When Ca2Al3Si (P6/mmm) is calculated with r²SCAN, the bulk modulus B is 50 GPa.
We ran r2SCAN+rVV10 on Zn₂HgMgS₄ (I4̄2m) and found that its average volume per atom is 21.5 Å³/atom.
When Cs2SnO3 (Cmcm) is calculated with r²SCAN, the net spin moment is 0.00 μ_B/atom.
When the monoclinic lithium stannate (001) surface (C2/c) is calculated with r²SCAN, the electron affinity Eea calculated with a semilocal XC functional is 0.91 eV and the semilocal ionization energy is 5.11 eV.
We ran r2SCAN+rVV10 on Y4Ga2N (I4/mmm) and found that its shear modulus G is 42 GPa and its Young's modulus E is 108 GPa.
When InCdPS (R3m) is calculated with HSE, the hole Fermi surface complexity factor (HSE06) is 1.2, the mh* in the lightest direction (HSE06) is 0.37 m₀, the maximum effective mass of holes over all directions with the HSE06 hybrid functional is 2.24 m₀, the minimum same-k energy spacing between the topmost valence band and the next near the valence band maximum in HSE06 is 0.08 eV, the assured valence-band Fermi surface complexity factor Nv*K* from HSE06 is 1.2 and the assured HSE06 hole DOS effective mass is 0.57 m₀.
When the La₄TeS₃ (011̄8) surface (R3̄m) is calculated with LDA, the surface energy per unit area is 0.71 J m⁻².
When the Bi₂CoTb₆ (213̄0) surface (P6̄2m) is calculated with r²SCAN, the surface energy per unit area is 0.93 J m⁻².
We ran r²SCAN on neutral V_{O} in GaIn₃O₆ (Ia3̄) (oxygen chemical potential at its upper limit) and found that its defect formation energy is 4.15 eV.
We ran the study of doping limits (r2SCAN, against HSE06's band edges) on HfOS (hafnium oxysulfide) (P2₁3) and found that its n-type Fermi-level limit below EC is 0.01 eV, its E_pin(p-type) − E_VBM is 0.56 eV and its lesser of the p-type doping limit above EV and the n-type doping limit below EC is 0.01 eV.
We ran the study of doping limits (r2SCAN, against HSE06's band edges) on HfLi₂N₂ (P3̄m1) and found that its E_pin(p-type) − E_VBM is 0.40 eV and its n-type Fermi-level limit below EC is 0.21 eV.
We ran r2SCANh on Mo₂Ca₃O₇ (Cmc2₁) and found that its site magnetic moment (max.) is 0.97 Bohr magnetons, its saturation magnetization is 0.00 T and its E(lowest non-FM order) − E(FM) is -108 meV per magnetic atom.